(021)-oriented LiNiCu<sub>2</sub> surface in Cmmm, slab: large
functional: the study of adsorption in HSE06 (starting from r²SCAN's structures)
COOH adsorption energy (HSE06): -1.99 eV
HCOO adsorption energy (HSE06): -2.29 eV
ΔE<sub>ad</sub>(COOH) − ΔE<sub>ad</sub>(HCOO) from hybrid DFT (HSE06): 0.297 eV

ordered In<sub>1.5</sub>Ga<sub>0.5</sub>O<sub>3</sub> in R-3
functional: G₀W₀@r²SCAN, before the exciton
calculated G₀W₀ quasiparticle gap (excitonic effects neglected): 3.30 eV

TiNbB3 in Cmcm, interstitial H
functional: r2SCAN
single-atom hydrogen binding energy in the host: -0.66 eV
relaxation volume of one H interstitial: 2.2 Å³
Δμ<sub>tot</sub> of the cell upon incorporation of a single H atom: 0.00 Bohr magnetons

trivanadium heptoxide in C2/c
functional: r²SCAN+U
bulk modulus B: 83 GPa

ordered Mg<sub>0.5</sub>Zn<sub>0.5</sub>FeTiP<sub>3</sub>O<sub>12</sub> in R3
functional: r²SCAN+U
density ρ: 3.32 g/cm3
energy relative to competing phases: 8 meV atom⁻¹

sodium bisulfide in P2<sub>1</sub>/m
functional: r²SCAN+rVV10
bulk modulus B: 25 GPa

calcium orthostannate in Fd-3m
functional: HSE06
formation energy from the elements: -2.42 eV atom⁻¹

(001)-oriented Pd<sub>2</sub>Te surface in Pnma, slab: large
functional: r2SCAN
r²SCAN adsorption energy of O: 2.16 eV
r²SCAN adsorption energy of OOH: 4.33 eV
r2SCAN adsorption energy of O relative to that of OOH: -2.17 eV

Sr2RhO4 in I4/mmm
functional: r2SCAN
cell volume per atom: 13.7 Å³/atom

AgCd<sub>3</sub> in P-6m2
functional: r²SCAN+rVV10
net spin moment: 0.00 Bohr magnetons per atom

Hf<sub>3</sub>MoZn<sub>2</sub> in Fd-3m
functional: r2SCAN
cell volume per atom: 18.3 Å³/atom

MnCo2Al4 in R-3m
functional: r2SCAN
cell volume per atom: 13.2 Å³/atom

MgCd<sub>2</sub>Te<sub>3</sub> in Cc
functional: r²SCANh
net spin moment: 0.00 Bohr magnetons per atom

Ga3AlP4 in I-42m, Cr on Ga's site
functional: the study of a defect (r²SCAN, against HSE06's band edges)
defect formation energy at mid-gap under the most favorable growth conditions: 1.51 eV
defect formation energy E<sub>f</sub> (most stable site, E<sub>F</sub> at mid-gap, growth conditions favoring the defect): 1.51 eV

UTaC<sub>2</sub> in R-3m
functional: PBEsol
bulk modulus B: 265 GPa

β-gallia in C2/m, Cu<sub>i</sub> center
functional: a hydrogen-like model (on r²SCAN's band mass)
remark: a hydrogen-like estimate
donor level below the CBM (DD-RSH-CAM): 0.03 eV